Relaxed structures from a DFT study of an O vacancy near the interface of amorphous Al2O3 on ZnO(11-20)

They can include metastable forms and reference structures, such as a clean host or a free molecule. Learned potentials proposed many of the starting structures, and made any amorphous part.

A reaction's end (Al50H2O138Zn64, charge +2), relaxed in HSE06:
254
Lattice="11.2082 0 0 0 10.4233 0 0 0 24.4161" pbc="T T T"
Zn 7.5 2.756 0.195
O 7.612 4.803 0.42
O 3.916 7.211 0.501
O 7.558 10.115 0.521
O 9.799 1.797 0.579
Zn 3.805 5.207 0.573
Zn 9.569 10.287 0.603
Zn 1.849 2.658 0.721
O 1.845 4.663 0.727
O 3.771 2.123 0.779
O 9.472 7.377 0.843
Zn 1.978 7.958 0.77
Zn 7.628 8.024 0.774
O 1.993 9.854 0.81
Zn 3.733 0.116 0.896
Zn 9.353 5.357 1.028
O 6.768 2.181 2.104
Zn 6.681 5.265 2.098
Zn 6.744 0.2 2.247
O 4.782 4.694 2.207
Zn 4.842 7.863 2.226
Zn 10.394 2.566 2.274
Zn 4.887 2.721 2.323
O 6.702 7.253 2.304
O 4.896 9.86 2.296
Zn 1.05 0.033 2.355
O 1.085 2.023 2.363
O 10.419 4.569 2.408
O 1.122 7.222 2.434
Zn 10.491 7.889 2.45
O 10.394 9.836 2.354
Zn 1.06 5.269 2.458
Zn 7.64 2.676 3.814
O 7.597 4.655 3.817
Zn 3.936 0.016 3.937
O 3.959 2.008 3.906
O 9.495 2.012 3.935
Zn 3.933 5.261 3.901
O 3.943 7.242 3.884
Zn 7.628 7.851 3.928
O 7.618 9.848 3.855
Zn 9.489 0.031 3.971
Zn 2.074 2.61 3.954
O 2.074 4.594 3.979
Zn 9.475 5.217 4.03
O 9.497 7.199 4.008
Zn 2.074 7.869 4.011
O 2.06 9.842 3.979
Zn 6.736 0.01 5.516
O 6.757 1.999 5.484
Zn 4.881 2.615 5.533
Zn 10.466 2.592 5.548
O 4.86 4.598 5.524
Zn 6.733 5.215 5.497
Zn 4.864 7.818 5.535
Zn 1.118 0 5.59
O 1.132 1.982 5.577
O 10.463 4.576 5.607
Zn 1.131 5.203 5.595
O 1.13 7.186 5.618
O 6.733 7.197 5.571
Zn 10.465 7.81 5.603
O 4.87 9.798 5.552
O 10.452 9.795 5.58
Zn 7.694 2.576 7.114
O 7.672 4.561 7.135
O 7.672 9.768 7.142
O 9.563 1.949 7.205
O 3.965 1.959 7.161
Zn 2.087 2.578 7.183
O 2.083 4.56 7.205
Zn 3.954 5.184 7.167
Zn 9.547 5.166 7.242
O 3.951 7.168 7.183
O 9.541 7.151 7.234
Zn 2.077 7.791 7.225
Zn 7.673 7.785 7.183
O 2.066 9.771 7.205
Zn 3.937 10.397 7.167
Zn 9.542 10.389 7.216
O 1.181 1.934 8.829
O 6.8 1.924 8.781
Zn 10.517 2.538 8.81
Zn 4.93 2.56 8.756
O 4.905 4.543 8.803
Zn 1.152 5.154 8.818
Zn 6.781 5.152 8.776
Zn 4.902 7.769 8.787
Zn 10.489 7.751 8.82
O 4.881 9.747 8.791
Zn 1.139 10.374 8.822
Zn 6.751 10.364 8.764
O 10.488 4.522 8.88
O 1.153 7.14 8.878
O 6.774 7.137 8.86
O 10.474 9.733 8.858
O 4.036 1.927 10.395
Zn 7.761 2.501 10.366
Zn 2.163 2.561 10.412
O 7.728 4.483 10.392
O 2.091 4.554 10.437
Zn 3.974 5.128 10.412
O 4.013 7.113 10.445
Zn 2.152 7.739 10.442
Zn 7.719 7.742 10.446
O 2.069 9.7 10.423
O 7.7 9.713 10.383
Zn 3.928 10.363 10.387
O 9.636 1.891 10.493
O 9.569 7.054 10.482
Zn 9.577 10.327 10.497
Zn 9.61 5.048 10.551
Zn 10.592 7.723 11.948
O 4.935 9.717 12.002
Zn 6.808 10.26 12.047
O 1.354 1.805 12.055
O 6.827 1.895 12.099
Zn 10.685 2.405 12.079
Zn 4.881 2.492 12.063
O 4.98 4.519 12.119
Zn 6.889 5.01 12.068
Zn 4.882 7.715 12.094
Zn 1.216 10.27 12.134
O 10.566 4.4 12.25
Zn 1.213 5.085 12.165
O 1.222 7.133 12.24
O 10.484 9.656 12.193
O 6.779 6.99 12.27
O 2.522 4.128 13.21
O 8.05 9.174 13.173
O 2.622 9.417 13.267
O 3.746 1.614 13.413
O 8.14 4.212 13.369
O 3.7 6.803 13.433
O 9.252 1.515 13.464
Al 7.766 2.513 13.491
Al 3.964 5.046 13.523
O 9.453 6.617 13.463
Al 7.788 7.515 13.615
Al 2.211 7.765 13.617
Al 4.123 10.321 13.555
Al 2.193 2.438 13.657
Al 9.46 10.043 13.799
Al 9.847 4.76 13.924
H 9.906 7.152 14.162
O 0.531 2.523 14.281
O 10.959 0.032 14.645
O 5.463 10.065 14.597
O 0.357 5.326 14.714
O 6.744 2.147 14.885
Al 10.317 1.737 14.961
O 4.707 4.471 14.973
H 9.78 8.344 14.979
O 1.285 8.052 15.144
O 9.82 3.552 15.35
O 7.612 7.09 15.313
Al 6.734 0.407 15.444
O 8.465 10.407 15.446
Al 0.681 3.769 15.554
O 2.275 0.356 15.78
O 2.368 3.079 15.762
Al 5.861 3.391 15.783
Al 0.894 9.75 15.781
O 2.676 5.91 15.982
Al 0.892 6.534 16.018
O 6.906 4.695 16.335
Al 9.051 7.593 16.293
O 5.295 7.821 16.397
Al 3.47 4.279 16.512
Al 6.404 6.397 16.494
O 10.318 6.471 16.637
O 10.187 1.492 16.694
Al 3.084 1.511 16.844
O 4.588 2.738 16.854
Al 3.836 6.903 16.872
O 6.376 0.295 17.145
Al 9.336 10.359 17.095
O 10.963 9.47 17.23
O 0.32 3.887 17.281
Al 9.804 3.089 17.358
O 4.734 5.497 17.465
O 8.525 8.702 17.536
O 7.938 2.792 17.608
Al 5.097 9.294 17.573
O 3.925 0.141 17.824
O 1.195 6.805 17.816
Al 7.544 4.566 18.01
O 7.301 6.466 18.034
O 3.651 8.011 18.169
Al 7.185 1.361 18.327
Al 10.878 5.881 18.307
O 2.053 1.585 18.382
O 2.853 4.136 18.372
O 9.341 4.666 18.398
O 8.694 0.541 18.7
Al 1.239 3.142 18.835
Al 7.531 8.031 18.859
Al 4.515 4.488 18.967
Al 2.209 7.613 19.005
Al 11.017 8.942 18.952
Al 2.76 0.131 19.145
O 6.072 9.065 19.087
O 10.696 2.467 19.211
O 6.253 4.068 19.193
O 10.295 7.317 19.289
O 1.557 9.224 19.269
O 0.406 4.806 19.64
O 6.302 1.477 19.922
Al 9.941 3.97 20.007
Al 9.678 1.235 20.103
O 10.396 9.958 20.249
O 8.614 2.74 20.372
O 2.148 6.706 20.433
Al 5.685 10.262 20.392
O 7.94 7.716 20.519
Al 6.942 3.124 20.589
O 4.037 4.768 20.641
O 3.882 10.307 20.58
O 1.785 3.06 20.662
Al 2.108 4.878 20.651
Al 9.546 6.975 20.926
O 9.382 5.208 21.121
O 6.745 4.379 21.821
O 10.993 7.663 21.799
O 6.571 9.68 21.799
O 10.211 1.255 21.935
O 1.402 0.227 21.963
Al 5.142 5.103 22.011
Al 10.918 9.995 21.981
Al 1.669 2.043 22.069
O 5.372 6.856 22.131
Al 1.561 7.156 22.113
Al 6.996 7.821 22.109
O 1.747 5.331 22.331
Al 3.132 10.157 22.277
O 2.892 8.319 22.508
O 3.307 1.633 22.61
O 8.52 6.924 22.732
Al 8.548 4.962 22.771
O 8.74 3.243 23.09
Al 10.159 2.322 23.357
O 0.712 2.848 23.387
O 4.508 4.21 23.42
Al 4.52 7.964 23.389
O 10.226 9.314 23.468
O 4.482 9.855 23.531
O 6.091 1.622 23.576
Al 4.521 2.436 23.602
Al 10.26 7.467 23.593
Al 6.323 10.213 23.557
O 10.262 5.331 23.673
Al 0.809 5.129 23.769
O 6.34 8.284 23.78
O 0.863 7.023 23.916

A reaction's end (Al50H2O138Zn64, charge +2), relaxed in HSE06:
254
Lattice="11.2082 0 0 0 10.4233 0 0 0 24.4161" pbc="T T T"
Zn 7.507 2.749 0.186
O 7.627 4.821 0.378
O 3.917 7.215 0.496
O 7.562 10.121 0.505
O 9.808 1.797 0.57
Zn 3.803 5.211 0.572
Zn 9.576 10.287 0.594
Zn 1.855 2.66 0.718
O 1.846 4.664 0.722
O 3.776 2.121 0.775
O 9.476 7.384 0.832
Zn 1.978 7.96 0.765
Zn 7.632 8.034 0.766
O 1.994 9.857 0.794
Zn 3.735 0.115 0.892
Zn 9.361 5.369 1.028
O 6.778 2.19 2.085
Zn 6.691 5.271 2.077
Zn 6.751 0.207 2.237
O 4.793 4.699 2.196
Zn 4.849 7.866 2.224
Zn 1.056 0.035 2.346
Zn 10.4 2.569 2.267
Zn 4.894 2.726 2.317
O 6.71 7.256 2.292
O 10.398 9.84 2.342
O 4.903 9.865 2.285
O 1.09 2.026 2.355
O 10.421 4.573 2.402
O 1.126 7.226 2.426
Zn 10.494 7.893 2.447
Zn 1.063 5.273 2.456
Zn 7.645 2.683 3.806
O 7.6 4.662 3.799
O 7.622 9.853 3.842
Zn 3.944 0.02 3.931
O 3.967 2.013 3.896
O 9.499 2.017 3.925
Zn 2.081 2.614 3.947
Zn 3.941 5.265 3.897
O 3.95 7.246 3.878
Zn 7.633 7.855 3.923
Zn 9.494 0.035 3.962
O 2.082 4.598 3.972
Zn 9.479 5.223 4.029
O 9.502 7.204 4.002
Zn 2.08 7.872 4.007
O 2.067 9.846 3.965
Zn 6.743 0.014 5.511
O 6.763 2.005 5.471
Zn 4.887 2.619 5.528
Zn 10.47 2.598 5.542
O 4.867 4.603 5.518
Zn 6.74 5.221 5.49
Zn 4.872 7.821 5.535
O 4.877 9.802 5.542
Zn 1.123 0.003 5.579
O 1.137 1.985 5.564
O 10.467 4.582 5.603
Zn 1.137 5.208 5.593
O 1.136 7.19 5.609
O 6.741 7.202 5.564
Zn 10.469 7.813 5.606
O 10.457 9.799 5.565
Zn 7.697 2.582 7.108
O 7.675 4.567 7.128
O 7.675 9.772 7.135
O 3.97 1.963 7.152
O 9.565 1.954 7.192
Zn 2.092 2.582 7.173
O 2.088 4.564 7.199
Zn 3.96 5.189 7.164
Zn 9.553 5.174 7.245
O 3.958 7.172 7.178
O 9.548 7.158 7.235
Zn 2.082 7.794 7.222
Zn 7.679 7.787 7.188
O 2.075 9.774 7.188
Zn 3.945 10.399 7.161
Zn 9.546 10.393 7.202
Zn 4.935 2.564 8.749
O 1.18 1.939 8.812
O 6.804 1.927 8.772
Zn 10.514 2.545 8.804
O 4.909 4.547 8.8
Zn 1.152 5.159 8.816
Zn 6.787 5.157 8.777
Zn 4.901 7.769 8.794
Zn 10.493 7.753 8.843
O 4.887 9.75 8.783
O 10.482 9.739 8.832
Zn 1.145 10.378 8.805
Zn 6.757 10.364 8.763
O 10.487 4.528 8.882
O 1.159 7.142 8.865
O 6.777 7.142 8.86
O 4.035 1.928 10.383
Zn 7.764 2.506 10.361
Zn 2.165 2.568 10.388
O 7.73 4.487 10.392
O 2.094 4.558 10.434
Zn 3.976 5.137 10.409
O 4.002 7.12 10.448
O 2.074 9.704 10.403
O 7.699 9.712 10.382
Zn 3.932 10.361 10.38
O 9.635 1.885 10.479
O 9.584 7.08 10.488
Zn 2.126 7.737 10.453
Zn 7.727 7.732 10.46
Zn 9.583 10.311 10.469
Zn 9.61 5.085 10.558
O 1.34 1.805 12.024
Zn 10.68 2.448 12.047
Zn 4.889 2.494 12.046
O 4.927 9.722 12.004
Zn 6.807 10.23 12.05
O 6.827 1.883 12.092
O 4.982 4.521 12.122
Zn 6.901 5.037 12.071
Zn 10.497 7.638 12.126
Zn 4.885 7.713 12.098
Zn 1.2 10.256 12.097
O 10.57 4.418 12.249
Zn 1.213 5.106 12.162
O 1.211 7.145 12.236
O 10.478 9.656 12.163
O 6.766 7.01 12.267
O 2.519 4.128 13.21
O 8.066 9.16 13.195
O 2.604 9.428 13.263
O 9.255 1.546 13.442
O 3.741 1.622 13.399
O 8.119 4.218 13.38
O 3.687 6.808 13.437
Al 7.754 2.528 13.476
Al 3.959 5.053 13.513
O 9.412 6.623 13.452
Al 4.11 10.326 13.548
Al 2.176 2.431 13.595
Al 7.858 7.46 13.607
Al 2.196 7.772 13.608
Al 9.459 10.124 13.681
Al 9.825 4.888 13.906
O 0.549 2.501 14.286
O 10.925 0.004 14.632
O 5.439 10.071 14.607
O 0.379 5.34 14.72
Al 10.315 1.749 14.949
O 6.736 2.137 14.872
H 9.884 7.914 14.857
O 4.711 4.517 14.987
O 1.277 8.061 15.147
O 9.842 3.574 15.348
O 7.561 7.055 15.315
H 9.806 8.532 15.285
Al 6.743 0.389 15.421
O 8.477 10.407 15.423
Al 0.667 3.776 15.541
O 2.271 0.368 15.771
O 2.356 3.093 15.8
Al 5.841 3.374 15.757
Al 0.897 9.764 15.768
O 2.667 5.92 16.006
Al 0.866 6.543 16.009
O 6.89 4.666 16.341
Al 6.288 6.343 16.436
O 5.257 7.832 16.39
Al 3.454 4.296 16.516
Al 8.762 7.229 16.636
O 10.202 1.489 16.68
O 10.288 6.44 16.661
Al 3.062 1.536 16.829
O 4.585 2.764 16.859
Al 3.794 6.936 16.887
O 6.377 0.284 17.127
Al 9.351 10.343 17.062
O 10.983 9.486 17.224
Al 9.825 3.083 17.343
O 0.323 3.912 17.291
O 4.763 5.552 17.475
O 8.544 8.713 17.542
Al 5.083 9.32 17.544
O 7.951 2.762 17.591
O 3.916 0.163 17.813
O 1.182 6.825 17.816
O 7.448 6.529 17.87
Al 7.559 4.498 17.979
O 3.637 8.038 18.189
Al 7.191 1.339 18.312
Al 10.906 5.852 18.313
O 2.048 1.6 18.378
O 2.865 4.171 18.378
O 9.33 4.65 18.4
O 8.698 0.524 18.684
Al 1.239 3.149 18.837
Al 7.524 8.104 18.868
Al 11.004 8.934 18.935
Al 4.527 4.505 18.963
Al 2.194 7.628 19.015
Al 2.749 0.138 19.133
O 6.052 9.081 19.074
O 10.697 2.464 19.206
O 6.277 4.109 19.184
O 10.279 7.3 19.279
O 1.541 9.235 19.278
O 0.404 4.798 19.654
O 6.293 1.488 19.899
Al 9.933 3.958 20.012
Al 9.678 1.225 20.088
O 10.379 9.942 20.245
O 8.608 2.724 20.359
O 2.148 6.701 20.429
Al 5.667 10.279 20.387
O 7.909 7.679 20.497
Al 6.943 3.128 20.583
O 4.052 4.766 20.639
O 3.872 10.316 20.572
O 1.798 3.061 20.657
Al 2.122 4.876 20.652
Al 9.534 6.957 20.924
O 9.368 5.192 21.125
O 6.738 4.37 21.82
O 10.989 7.645 21.789
O 6.569 9.679 21.779
O 10.218 1.259 21.919
O 1.401 0.23 21.955
Al 5.143 5.1 22.017
Al 10.918 9.998 21.97
Al 1.671 2.045 22.063
O 5.369 6.853 22.129
Al 1.56 7.152 22.111
Al 6.988 7.817 22.104
O 1.758 5.328 22.331
Al 3.127 10.158 22.273
O 2.889 8.32 22.499
O 3.306 1.633 22.607
O 8.523 6.933 22.715
Al 8.541 4.957 22.795
O 8.737 3.23 23.079
Al 10.163 2.32 23.347
O 0.713 2.855 23.377
O 4.506 4.209 23.421
Al 4.517 7.966 23.384
O 10.231 9.315 23.453
O 4.482 9.856 23.519
Al 6.324 10.215 23.544
O 6.092 1.621 23.559
Al 4.522 2.435 23.598
Al 10.264 7.468 23.582
O 10.262 5.328 23.668
Al 0.81 5.124 23.764
O 6.341 8.288 23.77
O 0.864 7.022 23.908
